Simulation summary

Calculations on Ru5AgCo4 (P4/mmm, No. 123) ([100] axis strained uniaxially by +2%) with DFT (r2SCAN) (remark: doubtful) yield a volume of 13 A^3/atom. Calculations on Zn7Ta (Fm-3m, No. 225) ([111] axis strained uniaxially by -1.5%) with DFT-PBEsol yield a volume of 14 A^3/atom. With DFT (r2SCAN), we obtain for Cu3Pd4Ge (I4/mmm, No. 139) (under biaxial strain of +2.4% in the (001) plane) a volume of 14 A^3/atom. Calculations on Sn2MgPb2S5 (R-3m, No. 166) with DFT (r2SCAN) yield a volume of 24 A^3/atom.